Simulation summary

1. zinc-blende SiC, B–P defect pair (B(C)–P(Si)), 3C polytype, charge +1, spin 1/2, about Cs symmetry, nucleus: P with 3 C at 1.83 Å and 1 B at 1.86 Å, part of the defect, 1.86 Å from the atom with the most spin: DFT-HSE06 (remark: probably depends on the cell's size; the isotropic part lacks core polarization) principal ³¹P hyperfine value (smallest in size) -43.4 MHz, principal ³¹P hyperfine value (middle in size) -45.3 MHz, principal ³¹P hyperfine value (largest in size) -48.5 MHz
2. InP, In-on-P antisite defect (In(P)), charge +1, spin 3/2, about Td symmetry, nucleus: P with 4 In at 2.54 to 2.56 Å, 4.24 Å from the atom with the most spin, mean of 12 alike: DFT-HSE06 (remark: the isotropic part lacks core polarization) principal ³¹P hyperfine value (smallest in size) 12.7 MHz, principal ³¹P hyperfine value (middle in size) 13.2 MHz, principal ³¹P hyperfine value (largest in size) 35.0 MHz
3. GaP, Si–vacancy defect pair (Si(Ga)–V(Ga)), charge +1, spin 3/2, about Cs symmetry, nucleus: P with 1 Si at 2.26 Å and 2 Ga at 2.40 Å, 3.87 Å from the atom with the most spin: DFT-HSE06 (remark: the ground state is unsure; the isotropic part lacks core polarization) principal ³¹P hyperfine value (smallest in size) 149 MHz, principal ³¹P hyperfine value (middle in size) 151 MHz, principal ³¹P hyperfine value (largest in size) 233 MHz
4. HfSiO4 [I41/amd], F on O's site next to P on Si's site, charge -1, spin 1/2, about C1 symmetry, nucleus: P with 3 O at 1.66 to 1.78 Å and 1 Si at 2.45 Å, part of the defect and with the most spin: DFT-HSE06 (remark: this charge is never the stable one; the isotropic part lacks core polarization) principal ³¹P hyperfine value (smallest in size) 1549 MHz, principal ³¹P hyperfine value (middle in size) 1578 MHz, principal ³¹P hyperfine value (largest in size) 2130 MHz